Computed values

La4GaTeS2 (space group P2/m)
functional: r2SCAN+rVV10
number of 5d electrons per lanthanum atom in filled states: 2.1
normalized first moment of the occupied La 5d projected density of states about EF: -2.68 eV
number of 4f electrons per lanthanum atom in filled states: 0.2
normalized first moment of the occupied La 4f projected density of states about EF: -2.18 eV
number of 4s electrons per gallium atom in filled states: 1.2
normalized first moment of the occupied Ga 4s projected density of states about EF: -5.54 eV

GaAsO4·H2O (space group C2/c, No. 15)
functional: r²SCAN
number of 4s electrons per gallium atom in filled states: 0.5
occupied Ga 4s band center relative to the valence band maximum: -6.74 eV
number of 4p electrons per gallium atom in filled states: 0.8
occupied Ga 4p band center relative to the valence band maximum: -4.42 eV
number of 1s electrons per hydrogen atom in filled states: 0.4
occupied H 1s band center relative to the valence band maximum: -7.21 eV

AgSeS (space group P2/m)
functional: r²SCAN
number of 4d electrons per silver atom in filled states: 9.7
normalized first moment of the occupied Ag 4d projected density of states about EF: -4.20 eV
number of 4p electrons per selenium atom in filled states: 4.3
normalized first moment of the occupied Se 4p projected density of states about EF: -3.70 eV
number of 3p electrons per sulfur atom in filled states: 4.4
normalized first moment of the occupied S 3p projected density of states about EF: -3.85 eV

BiHf4SbAs2 (space group P-6m2, No. 187)
functional: r²SCAN
number of 5s electrons per antimony atom in filled states: 1.5
normalized first moment of the occupied Sb 5s projected density of states about EF: -10.13 eV
number of 5p electrons per antimony atom in filled states: 3.7
normalized first moment of the occupied Sb 5p projected density of states about EF: -3.31 eV
number of 4s electrons per arsenic atom in filled states: 1.4
normalized first moment of the occupied As 4s projected density of states about EF: -12.43 eV

Pd2CuTe6 (space group P-31m, No. 162)
functional: r2SCAN+rVV10
number of 3d electrons per copper atom in filled states: 9.7
normalized first moment of the occupied Cu 3d projected density of states about EF: -3.29 eV
number of 4d electrons per palladium atom in filled states: 9.1
normalized first moment of the occupied Pd 4d projected density of states about EF: -3.81 eV
number of 5s electrons per tellurium atom in filled states: 1.9
normalized first moment of the occupied Te 5s projected density of states about EF: -11.61 eV

CuTi8N4 (space group C2/m)
functional: r²SCAN
number of 3d electrons per copper atom in filled states: 9.7
normalized first moment of the occupied Cu 3d projected density of states about EF: -2.77 eV
number of 3d electrons per titanium atom in filled states: 2.7
normalized first moment of the occupied Ti 3d projected density of states about EF: -2.15 eV
number of 2p electrons per nitrogen atom in filled states: 4.1
normalized first moment of the occupied N 2p projected density of states about EF: -5.44 eV

DyTl3Sb2S6 (space group C2/m, No. 12)
functional: r2SCAN+rVV10
number of 5p electrons per antimony atom in filled states: 2.2
number of 3p electrons per sulfur atom in filled states: 4.6
occupied S 3p band center relative to the valence band maximum: -2.59 eV

BeNaRbCl4 (space group P21/m, No. 11)
functional: r2SCAN+rVV10
number of 4p electrons per rubidium atom in filled states: 6.0
occupied Rb 4p band center relative to the valence band maximum: -8.57 eV
number of 3p electrons per chlorine atom in filled states: 5.5
occupied Cl 3p band center relative to the valence band maximum: -1.32 eV

Na3Sb3O14As2 (space group P21/c, No. 14)
functional: r²SCAN
number of 5s electrons per antimony atom in filled states: 0.7
occupied Sb 5s band center relative to the valence band maximum: -8.28 eV
number of 5p electrons per antimony atom in filled states: 1.1
occupied Sb 5p band center relative to the valence band maximum: -4.81 eV
number of 4s electrons per arsenic atom in filled states: 0.5
occupied As 4s band center relative to the valence band maximum: -8.61 eV

Na3CrCO7P (space group P21/m, No. 11)
functional: r2SCAN+U
number of 2p electrons per oxygen atom in filled states: 5.0
occupied O 2p band center relative to the valence band maximum: -5.34 eV

C26H38CuN4O8 (space group P1, No. 1)
functional: r2SCAN+rVV10
number of 2p electrons per nitrogen atom in filled states: 3.0
occupied N 2p band center relative to the valence band maximum: -6.94 eV
number of 1s electrons per hydrogen atom in filled states: 0.7
occupied H 1s band center relative to the valence band maximum: -5.51 eV
number of 3d electrons per copper atom in filled states: 9.3
occupied Cu 3d band center relative to the valence band maximum: -2.05 eV

Al2GaPd2Ba (space group Cmcm, No. 63)
functional: r²SCAN
number of 5p electrons per barium atom in filled states: 5.9
normalized first moment of the occupied Ba 5p projected density of states about EF: -13.75 eV
number of 4d electrons per palladium atom in filled states: 9.3
normalized first moment of the occupied Pd 4d projected density of states about EF: -3.72 eV
number of 4s electrons per gallium atom in filled states: 1.1
normalized first moment of the occupied Ga 4s projected density of states about EF: -6.78 eV

AgCu4Sr2Ge3 (space group P-4m2, No. 115)
functional: r²SCAN
number of 4p electrons per germanium atom in filled states: 3.6
normalized first moment of the occupied Ge 4p projected density of states about EF: -2.59 eV

Pt6Ni3LaCa2 (space group R-3m, No. 166)
functional: r²SCAN
number of 5d electrons per lanthanum atom in filled states: 2.2
normalized first moment of the occupied La 5d projected density of states about EF: -3.30 eV
number of 4f electrons per lanthanum atom in filled states: 0.2
normalized first moment of the occupied La 4f projected density of states about EF: -2.17 eV
number of 3d electrons per nickel atom in filled states: 8.9
normalized first moment of the occupied Ni 3d projected density of states about EF: -1.54 eV

Cu9Sc2La (space group P63/mmc, No. 194)
functional: r²SCAN
number of 5d electrons per lanthanum atom in filled states: 2.7
normalized first moment of the occupied La 5d projected density of states about EF: -2.67 eV
number of 4f electrons per lanthanum atom in filled states: 0.2
normalized first moment of the occupied La 4f projected density of states about EF: -2.38 eV
number of 3d electrons per scandium atom in filled states: 1.9
normalized first moment of the occupied Sc 3d projected density of states about EF: -2.07 eV

Ag6Sr5Ba (space group Cmmm, No. 65)
functional: r²SCAN
number of 5p electrons per barium atom in filled states: 6.0
normalized first moment of the occupied Ba 5p projected density of states about EF: -14.20 eV
number of 4d electrons per silver atom in filled states: 9.9
normalized first moment of the occupied Ag 4d projected density of states about EF: -4.92 eV